Simulation summary

compound; symmetry; case; method; remark; result
the gas-phase dissociative ionization e⁻ + Sb(SiH3)2 → Sb(SiH3) + SiH3⁺ + 2 e⁻; -; -; B2GP-PLYP-D3(BJ)//ωB97X-D3(BJ); not checked against measurements; thermodynamic threshold energy at 0 K 10.38 eV
wurtzite-type AlN with Sc substituting 33.3% of the cations in c-axis-oriented columns; -; stress-free, Al32Sc16N48 cell, single domain; LDA; -; "piezoelectric coefficient e33 2.67 C m⁻²; piezoelectric coefficient e31 -0.81 C m⁻²; piezoelectric coefficient e15 -0.29 C m⁻²; e31,eff of a substrate-clamped thin film -2.61 C m⁻²"
gaseous AlMe(NHtBu)⁻; -; singlet, anion of: (tert-butylamido)(methyl)aluminium; ωB97X-D3(BJ); -; ZPVE 4.679 eV
free-standing (001) slab of polar orthorhombic (Pca21) HfO2 with 6 cation layers; -; polar axis c, 1×2 cell, with 2 × (OH⁻ added on the positive face and H⁺ added on the negative face), doped with 1 Ta for Hf and 1 N for O per 52 Å² cell, dopants in the outermost cation layer at the polarization's negative face; r2SCAN on r2SCAN+rVV10 geometries; "the same calculation in r2SCAN+rVV10 missed its lab check; includes a lasting rearrangement of the host"; segregation energy from the film's middle (negative if favorable) -1.236 eV per Ta
amorphous In-Ga-Zn oxide (In:Ga:Zn = 2:1:2); -; O atom (neighbours Ga at 1.85 Å (which has 4 O), Zn at 1.91 Å (4 O), Zn at 2.05 Å (5 O), Zn at 2.08 Å (5 O)), defect-free, quenched sample 3, 1 eV broadening, energy scale calibrated to ZnO's measured peak; r2SCAN with a full core hole; "not checked against measurements; a learned potential made the glass"; "X-ray absorption cross-section σ at O K-edge peak 1 of 2 1.65 Mb; O K-edge XAS peak cross-section (peak 2 of 2) 0.54 Mb"
Al3Sc; #221; isolated 3.07 nm thick (111) slab, 13 atomic layers, 300 K, current along [1-21]; RPBE on rescaled r2SCAN geometries; not checked against measurements; "ballistic conductance per unit width at E − EF = -0.2 eV 17.5 G₀/nm; ballistic conductance per unit width at E − EF = -0.1 eV 15.5 G₀/nm; ballistic conductance per unit width at E − EF = +0.1 eV 14.8 G₀/nm; ballistic conductance per unit width at E − EF = +0.2 eV 14.8 G₀/nm"
reaction cyclo[CCCHCHCH]* → CCHCHCHC* on Sc/Si-terminated ScSi(010) (axes c < a < b); -; -; harmonic transition-state theory on optB88-vdW//rev-vdW-DF2; the same calculation in rev-vdW-DF2 missed its lab check on barriers; "log10 kf(200 °C) in s⁻¹ 3.2; log10 kf(300 °C) in s⁻¹ 4.9; log10 kf(400 °C) in s⁻¹ 6.2; log10 kb(300 °C) in s⁻¹, backward reaction 8.9"
gaseous SnMe2I; -; name: iododimethyltin; ωB97M-V without VV10//ωB97X-D3(BJ); -; dipole moment 2.85 D
H-covered Si0.5Ge0.5(001)-2×1, strained to the lattice of Si (−2.0%); -; reaction H* + H* → H2(g) (recombinative desorption) at neighbouring atoms of two dimers in one row (Si-H and Si-H), 2.36 nm² cell; r2SCAN+rVV10; one random arrangement of the alloy; "ΔE_ZPE of activation -0.10 eV; ZPE correction to the reaction energy, with separated products as the final state -0.16 eV"
2H-MoS2; #194; vanadium at the Mo position, in the growth that favours it most, with chemical potentials relative to the elements of -3.09 eV for V and -2.86 eV for Mo; r2SCAN+rVV10 with HSE06 band edges + a hydrogenic model with r2SCAN's band mass; not checked against measurements; E_form at the VBM (q = 0) 0.38 eV
a-InGaZnO4 cooled at a rate of 270 × 10¹² K/s; -; "O atom (bonded to 2 In and 1 Ga; 3.80 Å from the defect) at an O vacancy (charge 0; the missing O was bonded to 2 In and 1 Ga; nearest metals Ga at 1.7 Å, In at 2.0 Å, In at 2.5 Å, Zn at 2.9 Å and In at 3.0 Å)"; HSE06 on r2SCAN geometries; "such values missed their lab check; a learned potential made the glass"; ¹⁷O QCC (C_Q) 3.23 MHz
clean TiN(100); -; "reaction [C2H6N]* + MoCp2H2 → H* + [C2H6N]MoH(C5H5)2 (MoCp2H2 = bis(cyclopentadienyl)dihydridomolybdenum) at a full inhibitor layer of bis(dimethylamino)dimethylsilane (bound by SiMe2(NMe2)2 → SiC4H12N* + C2H6N*; 1.1 per nm²), 1.78 nm² cell"; rev-vdW-DF2//r2SCAN+rVV10; "not checked against measurements; from a constrained structure, not a true saddle; its electronic state is in doubt; the true top may be higher"; activation energy Ea referenced to the adsorbed state 2.93 eV